Calculations on a 2D form of GeSbTe3 (R3m) (2 layers thick) with r²SCAN+rVV10 yield a cleavage energy Ecl of 0.38 J/m2.

Calculations on LiLuTe2 (R-3m) with HISS+SOC yield a computed bandgap energy of 1.61 eV.

Calculations on neutral interstitial H in RuPt2 intermetallic (I4/mmm) (Ru-rich limit, 27-atom supercell) with r²SCAN+SOC yield a formation energy E_f of 0.90 eV.

With r²SCAN+D3(BJ)-ATM, we obtain for a (10-10)-oriented surface of scandium vanadium boride (ScV2B6) (P6/mmm) (4.5 Å thick layer) a γ_surf of 4.46 J/m2.